Computed values

A (100)-oriented surface of FeB-type TiSi (6.5 Å film) was studied in PBE, where its mean distance to the closest neighbouring atom equals 2.451 Å, its vertical distance between the film's topmost and bottommost nuclei equals 4.856 Å and its smallest interatomic separation equals 2.385 Å.
Within PBE, a (100)-oriented surface of SrLaBi (space group I4/mmm) (4.9 Å film) is found to have a mean distance to the closest neighbouring atom of 3.371 Å, a vertical distance between the film's topmost and bottommost nuclei of 3.526 Å and a smallest interatomic separation of 3.361 Å.
Within PBEsol, a (100)-oriented surface of Ga2AlAs2Sb (space group Pmn21) (6.2 Å film) is found to have a mean distance to the closest neighbouring atom of 2.487 Å, a vertical distance between the film's topmost and bottommost nuclei of 4.800 Å and a smallest interatomic separation of 2.435 Å.
A (11-20)-oriented surface of InGaP2 (space group P3m1) (8.0 Å film) was studied in PBEsol, where its mean distance to the closest neighbouring atom equals 2.377 Å, its vertical distance between the film's topmost and bottommost nuclei equals 6.671 Å and its smallest interatomic separation equals 2.301 Å.
A (010)-oriented surface of demicheleite-(I) (BiSI) (6.2 Å film) was studied in PBEsol, where its mean distance to the closest neighbouring atom equals 2.710 Å, its vertical distance between the film's topmost and bottommost nuclei equals 4.302 Å and its smallest interatomic separation equals 2.413 Å.
Within PBE, a (11-20)-oriented surface of anti-CdI2-type Ti2O (4.5 Å film) is found to have a mean distance to the closest neighbouring atom of 1.990 Å, a vertical distance between the film's topmost and bottommost nuclei of 2.813 Å and a smallest interatomic separation of 1.936 Å.
An ultrathin sheet of ScBiSb2Te6 (space group Cm) (1 layer) was studied in rVV10, where its mean distance to the closest neighbouring atom equals 2.996 Å, its thickness d from the bottommost to the topmost atom equals 7.476 Å, its a equals 4.317 Å and its cell parameter along the b axis equals 7.545 Å.
A (100)-oriented surface of gamma-TiCu (space group P4/nmm) (6.3 Å film) was studied in PBE, where its mean distance to the closest neighbouring atom equals 2.562 Å, its vertical distance between the film's topmost and bottommost nuclei equals 4.633 Å and its smallest interatomic separation equals 2.537 Å.
A (110)-oriented surface of Pb3SnSeTe3 (space group P4/mmm) (6.4 Å film) was studied in PBE, where its mean distance to the closest neighbouring atom equals 2.967 Å, its vertical distance between the film's topmost and bottommost nuclei equals 3.375 Å and its smallest interatomic separation equals 2.818 Å.
A sheet of AlGa3TeSeS2 was studied in r2SCAN, where its mean distance to the closest neighbouring atom equals 2.416 Å, its thickness d from the bottommost to the topmost atom equals 4.859 Å, its a equals 3.760 Å, its cell parameter along the b axis equals 6.498 Å, its average distance from Ga to its 4 nearest neighbors equals 2.479 Å and its average distance from Al to its 4 nearest neighbors equals 2.378 Å.
Within PBE, a (100)-oriented surface of BaZn2Ga2 (space group P4/nmm) (9.0 Å film) is found to have a mean distance to the closest neighbouring atom of 2.796 Å, a vertical distance between the film's topmost and bottommost nuclei of 6.971 Å and a smallest interatomic separation of 2.587 Å.
A (010)-oriented surface of LiBC5 (space group Amm2) (3.8 Å film) was studied in PBE, where its mean distance to the closest neighbouring atom equals 1.457 Å, its vertical distance between the film's topmost and bottommost nuclei equals 2.556 Å and its smallest interatomic separation equals 1.253 Å.
Within PBEsol, the (010) surface of TiTaSi4 (space group Amm2) (5.3 Å film) is found to have a mean distance to the closest neighbouring atom of 2.485 Å, a vertical distance between the film's topmost and bottommost nuclei of 3.820 Å and a smallest interatomic separation of 2.387 Å.
Within PBE, a (10-10)-oriented surface of Cd3In (space group R-3m) (3.9 Å film) is found to have a mean distance to the closest neighbouring atom of 3.063 Å, a vertical distance between the film's topmost and bottommost nuclei of 3.490 Å and a smallest interatomic separation of 2.956 Å.
The (110) surface of zinc-blende BP (space group F-43m) (4.8 Å film) was studied in PBEsol, where its mean distance to the closest neighbouring atom equals 1.921 Å, its vertical distance between the film's topmost and bottommost nuclei equals 3.522 Å and its smallest interatomic separation equals 1.913 Å.
Within PBEsol, the (11-20) surface of AgSbTe2 (space group R-3m) (6.4 Å film) is found to have a mean distance to the closest neighbouring atom of 2.874 Å, a vertical distance between the film's topmost and bottommost nuclei of 4.265 Å and a smallest interatomic separation of 2.831 Å.
Within PBE+D3(BJ), an ultrathin sheet of NbWTe4 (space group Pmn21) (1 layer) is found to have a mean distance to the closest neighbouring atom of 2.770 Å, a thickness d from the bottommost to the topmost atom of 4.286 Å, an a of 3.309 Å and a cell parameter along the b axis of 6.483 Å.
Within PBEsol, a (11-20)-oriented surface of CdSiCS (space group P3m1) (5.0 Å film) is found to have a mean distance to the closest neighbouring atom of 2.014 Å, a vertical distance between the film's topmost and bottommost nuclei of 4.327 Å and a smallest interatomic separation of 1.799 Å.
A (10-10)-oriented surface of MoAl5 (space group P6322) (12.8 Å film) was studied in PBE, where its mean distance to the closest neighbouring atom equals 2.698 Å, its vertical distance between the film's topmost and bottommost nuclei equals 11.39 Å and its smallest interatomic separation equals 2.597 Å.
Within PBEsol, the (110) surface of RuIrZnSn (space group P4mm) (8.8 Å film) is found to have a mean distance to the closest neighbouring atom of 2.619 Å, a vertical distance between the film's topmost and bottommost nuclei of 7.154 Å and a smallest interatomic separation of 2.571 Å.
A (010)-oriented surface of NbW (space group Cmmm) (6.8 Å film) was studied in PBE, where its mean distance to the closest neighbouring atom equals 2.761 Å, its vertical distance between the film's topmost and bottommost nuclei equals 4.614 Å and its smallest interatomic separation equals 2.709 Å.
Within PBEsol, a (10-10)-oriented surface of CdAl (space group R-3m) (4.3 Å film) is found to have a mean distance to the closest neighbouring atom of 2.837 Å, a vertical distance between the film's topmost and bottommost nuclei of 4.679 Å and a smallest interatomic separation of 2.801 Å.
A (311)-oriented surface of fcc Au (3.7 Å film) was studied in PBEsol, where its mean distance to the closest neighbouring atom equals 2.772 Å, its vertical distance between the film's topmost and bottommost nuclei equals 2.281 Å and its smallest interatomic separation equals 2.772 Å.
Within PBE, the (001) surface of PdAl (space group P213) (9.8 Å film) is found to have a mean distance to the closest neighbouring atom of 2.566 Å, a vertical distance between the film's topmost and bottommost nuclei of 8.040 Å and a smallest interatomic separation of 2.551 Å.
Within PBE, a (0001)-oriented surface of ilmenite-type ZnSnO3 (19.1 Å film) is found to have a mean distance to the closest neighbouring atom of 2.025 Å, a vertical distance between the film's topmost and bottommost nuclei of 16.95 Å and a smallest interatomic separation of 1.909 Å.
An ultrathin sheet of α-AgF2 (1 layer) was studied in PBE+D3(BJ), where its mean distance to the closest neighbouring atom equals 2.102 Å, its thickness d from the bottommost to the topmost atom equals 1.860 Å, its a equals 3.901 Å and its cell parameter along the b axis equals 5.983 Å.
Within PBEsol, a (001)-oriented surface of Fe2Si (space group I4/mmm) (4.4 Å film) is found to have a mean distance to the closest neighbouring atom of 2.367 Å, a vertical distance between the film's topmost and bottommost nuclei of 2.860 Å and a smallest interatomic separation of 2.367 Å.
Within PBE+D3(BJ), a sheet of 4H-SnS2 (space group P63mc) (2 layers) is found to have a mean distance to the closest neighbouring atom of 2.583 Å, a thickness d from the bottommost to the topmost atom of 8.828 Å and an average interlayer distance d of 5.862 Å.
An ultrathin sheet of Sn4S5Se3 (space group Pm) (2 layers) was studied in PBE+D3(BJ), where its mean distance to the closest neighbouring atom equals 2.611 Å, its thickness d from the bottommost to the topmost atom equals 9.296 Å and its average interlayer distance d equals 5.960 Å.
Within PBE, a (010)-oriented surface of ZrTiSi4 (space group Amm2) (3.6 Å film) is found to have a mean distance to the closest neighbouring atom of 2.434 Å, a vertical distance between the film's topmost and bottommost nuclei of 4.837 Å and a smallest interatomic separation of 2.331 Å.
The (110) surface of IrO2 (space group Pa-3) (5.2 Å film) was studied in r2SCAN, where its mean distance to the closest neighbouring atom equals 1.921 Å, its vertical distance between the film's topmost and bottommost nuclei equals 4.716 Å and its smallest interatomic separation equals 1.849 Å.
Within LDA, the (11-20) surface of B2AsSb (space group R3m) (3.5 Å film) is found to have a mean distance to the closest neighbouring atom of 2.011 Å, a vertical distance between the film's topmost and bottommost nuclei of 2.331 Å and a smallest interatomic separation of 1.946 Å.